DFT results

* Pd2Sr3 in I4/mmm: r²SCAN+rVV10 mean atomic volume 30.4 A^3/atom
* Mo2O8Zr in C2/m: r²SCAN+rVV10, harmonic min ω_opt(Γ) (r2SCAN, < 0 if imaginary) 81 cm⁻¹, frequency of the top phonon branch at Γ at the r2SCAN level, ignoring LO-TO splitting 992 cm⁻¹, DFT (r2SCAN) frequency of the lowest-lying period-doubling lattice mode (imaginary taken as negative) 45 cm⁻¹, r2SCAN imaginary soft-mode frequency (most negative value, 0 if none) 0 cm⁻¹, maximum phonon frequency (r2SCAN) 1007 cm⁻¹, centre of gravity of the r²SCAN vibrational density of states 385 cm⁻¹
* GeHf3O8 in I-42m: r²SCAN calculated minimum direct band gap 5.40 eV
* K5CoO2Se in P4/mmm: r²SCAN+rVV10 mean atomic volume 26.7 A^3/atom
* AsS3Tl3(11-1) surface in Cm: r²SCAN+rVV10 (remark: perhaps lowered by a distortion) surface formation energy 0.23 J/m2
* Ge2Se3 in R-3m: Boltzmann equation in the hybrid HSE06+D3 (remark: relaxed again to a c axis 8% shorter than its try's) coherence fraction κ_C/κ_L at 300 K (HSE06, BTE) 4.45 %, phonon ⟨Γ/ω⟩ at 300 K (HSE06, BTE) 2.02 %
* Cu2GaInTe4 in I-4: Boltzmann equation in r²SCAN+rVV10 relative coherence contribution to the lattice thermal conductivity at 300 K (BTE, r2SCAN) 1.06 %, max/min LTC anisotropy at 300 K (DFT-r2SCAN + BTE) 1.07, 300 K lattice thermal conductivity (LTC) in the lowest-κ direction from r2SCAN Boltzmann transport calculations 8.17 W/m-K, ⟨Γ/ω⟩ (phonon BTE, r2SCAN, 300 K) 1.21 %, mean κ_lat at T = 300 K obtained by solving the phonon Boltzmann equation with r2SCAN force constants 8.56 W/m-K
* TcIr4 in I4/m, (301) surface: r²SCAN surface formation energy 3.13 J/m2